DFT results

compound; symmetry; system; theory; remark; E_vac − E_CBM [eV]
(001) rock salt lithium bromide surface; Fm-3m, no. 225; 10.8 Å film; HSE06@PBE; -; 1.3
AlN (aluminium nitride); -; 2D sheet; rSCAN; -; 2.2
(11-20) SiGe surface; P-3m1, no. 164; 7.9 Å film, hydrogen-capped; LDA; -; 3.6
(100) SrBaF4 surface; P4/nmm, no. 129; 8.4 Å film; RPBE; -; 1.0
ZrSe3; P21/m; sheet, 2 layers; LDA+SOC; -; 5.1
PbI2 (lead diiodide); P42/mnm, no. 136; (001) surface plane, 4.7 Å film; HSE06@PBE; -; 3.3
Al2NP; P3m1; (11-20) surface, 6.9 Å film; LAK; -; 3.4
W4S3O5; Cm, no. 8; 2D sheet, 2 layers; r2SCAN+rVV10; doubtful; 3.9